[DSH] AgZn3InS5 in P1: calculated minimum vertical band gap = 2.986 eV
[r2SCAN+D3(BJ)-ATM] BaSrCuZn in R3m, No. 160: formation energy = -0.10 eV per atom
[optB86b-vdW] Rh6ZnAgGa4 in I4/mmm, No. 139 (remark: doubtful: it includes the strain energy of another functional's geometry): excess enthalpy over a mechanical mixture of P4/mmm Rh3ZnGa2 and P4/mmm Rh3AgGa2 = 13.21 meV per atom
[HSE06] LaFeNiSi2 in I-4m2, No. 119: stiffness matrix element C33 = 153.8 GPa, stiffness matrix element C44 = 122.8 GPa, ν_VRH = 0.200, polycrystalline longitudinal sound velocity = 6.305 km/s, isotropic aggregate V_S = 3.860 km/s, Θ_D (elastic) = 503.7 K
[r2SCAN] RhPt5 in Cmmm, No. 65, +1.5% biaxial strain in the (010) plane (remark: without LO-TO splitting): top zone-centre optical mode = 191 cm-1
[r2SCAN] silver aluminum sulfide in P3m1, No. 156, -1% biaxial strain in the (10-10) plane: frequency of the lowest Γ-point optical mode (negative values denote imaginary frequencies) = 38.88 cm-1
[optB88-vdW] AgCu5 in R32, No. 155: average DOS within approximately ±0.2 eV of the Fermi level = 0.314 states/eV per atom
[PET-OMat-S (machine-learned potential)] VPt5 in Cmmm, No. 65: formation energy = -0.36 eV per atom